Calculated properties

Within r²SCAN, ruthenium monosilicide (RuSi) (space group Pm3̄m, no. 221) (strained along the (100) plane normal, no lateral cell relaxation) (remark: run without spin, though a magnetic state lies lower at the highest stress; past the first instability in r2SCAN) is found to have an interatomic distance for the most elongated Ru–Ru neighbor pair under 30% tensile strain of 3.787 Å, an interatomic distance for the most elongated Ru–Ru neighbor pair under 33% tensile strain of 3.875 Å, an interatomic distance for the most elongated Ru–Ru neighbor pair under 36% tensile strain of 3.962 Å, an interatomic distance for the most elongated Ru–Ru neighbor pair under 39% tensile strain of 4.049 Å, an interatomic distance for the most elongated Ru–Ru neighbor pair under 42% tensile strain of 4.137 Å and an interatomic distance for the most elongated Ru–Ru neighbor pair under 45% tensile strain of 4.224 Å. Within r²SCAN, a Ga atom (bonded to 4 O; 2.56 Å from the defect) at interstitial H (charge -1; as a hydroxyl; nearest metals Ga at 2.4 Å, Ga at 2.6 Å, Ga at 2.6 Å, Zn at 2.7 Å and Zn at 2.8 Å) in amorphous InGaZnO_x (In/Ga/Zn molar ratio 1/1/4) (remark: such values missed their lab check; a learned potential made the glass; it may ionize in a larger cell; metals trap two of the electrons, and in HSE06 such forms are almost never as stable as charge +1; includes a lasting rearrangement of the glass) is found to have a C_Q (e²qQ/h) of ⁷¹Ga of -10.5 MHz and an EFG asymmetry parameter η of 0.50. thermal ALD of W on W(110) from W(CH3)6, then (CH3)2NNH2 (doses: 10 Pa for 2 s then 100 Pa for 10 s, with 5 s purges) was studied in a mean-field microkinetic model on r²SCAN+rVV10//rev-vdW-DF2 (worse than guessing on published processes) (remark: this model missed its lab check; the model has no sink for the precursor's carbon, so any that stays limits growth; saturation is unsure, as dense layers rebuild the surface; no growth of W, with solid C favoured; that may be false, as this functional puts deposition too far uphill), where its net W loading per cycle at T = 100 °C equals 0.00 atoms/nm², its net W loading per cycle at T = 200 °C equals 0.00 atoms/nm², its net W loading per cycle at T = 300 °C equals 0.00 atoms/nm² and its net W loading per cycle at T = 400 °C equals 0.00 atoms/nm². Within HSE06 on r²SCAN geometries, an O atom (bonded to 1 In, 1 Ga and 1 Zn; 2.93 Å from the defect) at an O vacancy with one H 3.6 Å away (charge -1; as H on metal; the missing O was bonded to 3 In and 1 Ga; the metals nearest to the vacant site are Zn at 1.5 Å, Ga at 1.6 Å, In at 2.5 Å, Zn at 2.8 Å and Zn at 3.5 Å) in amorphous In-Ga-Zn oxide (In:Ga:Zn = 3:1:2) (remark: such values missed their lab check; a learned potential made the glass; it may ionize in a larger cell; metals trap two of the electrons, and in HSE06 such forms are almost never as stable as charge +1) is found to have a C_Q(¹⁷O) of 4.33 MHz. a single GaSe sheet on a polar monolayer Al₂Se₃ substrate of the α-In₂Se₃ structure type (GaSe (1×1) on the four-coordinate face of the polar monolayer (1×1), the latter strained to match and polarized toward the interface) was studied in r²SCAN+rVV10 (remark: not checked against measurements), where its interlayer cohesive energy equals 14.69 meV/Å^2, its interlayer gap Δz between the interfacial atomic planes equals 3.330 Å, its electric potential of the vacuum above relative to the vacuum below equals 1.875 V and its Δne (polar layer → GaSe) equals 1.79 ×10¹² cm⁻². Within TASK, an O vacancy near the interface of Al₂O₃/SiO₂ on the Si(001) substrate (1.4 Å into amorphous SiO₂ from interface 4, the lower (001) face of Si against SiO₂, site bonded to 2 Si) (remark: one site in one model; shallow levels aren't counted) is found to have a stable charge q for EV ≤ EF ≤ EC of Si of 0.00 e. Within RPBE, titanium aluminide (TiAl) (space group P4/mmm, no. 123) (L1₀, (111)[11̄0] shear, other stresses relaxed) (remark: the same calculation in r2SCAN missed its lab check) is found to have an ideal shear strength (first maximum of the true stress) of 7.10 GPa. Within HSE, Ga on In's site next to Ga on In's site in bixbyite In2O3 (space group Ia-3) (in its lowest form at each charge) (remark: the pair may not be bound; not checked against measurements) is found to have a relaxation volume in charge state 0 of -16.2 Å^3, a lower bound over defect orientations of the formation energy change per unit tensile biaxial strain in the (001) plane, defect charge 0 of 166 meV/%, an upper bound over defect orientations of the formation energy change per unit tensile biaxial strain in the (001) plane, defect charge 0 of 191 meV/%, a rate of change of the formation energy with uniaxial-stress tensile strain along [110], q = 0, lowest value over orientations of 33 meV/% and a strain derivative of the defect formation energy for uniaxial stress along [110] (tensile strain positive), charge state 0, maximum over defect orientations of 80 meV/%.